First-principles data

[r²SCAN] BeZn3Se4 in I-42m, no. 121: highest LO frequency of the IR-active modes = 487 1/cm
[r²SCAN] Nb3O7F in Cm, no. 8: highest LO frequency of the IR-active modes = 990 1/cm
[r2SCAN and r2SCAN+rVV10] In5CuTe8 in P-42m, no. 111: highest LO frequency of the IR-active modes = 191 1/cm
[r2SCAN and r2SCAN+rVV10] MgCaBaSbP in Cmc21, no. 36: highest LO frequency of the IR-active modes = 332 1/cm
[r2SCAN+U and HSE06] spinel Fe2ZnO4 in Fd-3m, no. 227: highest LO frequency of the IR-active modes = 641 1/cm
[r²SCAN] ZnGeP2 in P-4m2: highest LO frequency of the IR-active modes = 399 1/cm
[r²SCAN] scheelite-type BaWO4 in I41/a: highest LO frequency of the IR-active modes = 901 1/cm
[r2SCAN+U and HSE06] V4TiCoO12 in C2, no. 5: highest LO frequency of the IR-active modes = 993 1/cm
[r²SCAN] CuKO2 in Cmcm, no. 63: highest LO frequency of the IR-active modes = 727 1/cm
[r²SCAN] Cu2Sr2TeSeF2 in P4mm, no. 99: highest LO frequency of the IR-active modes = 367 1/cm
[r²SCAN] CaAlSiN3 in P21: highest LO frequency of the IR-active modes = 1025 1/cm
[r2SCAN and r2SCAN+rVV10] TiSn6F16 in C2/c: highest LO frequency of the IR-active modes = 615 1/cm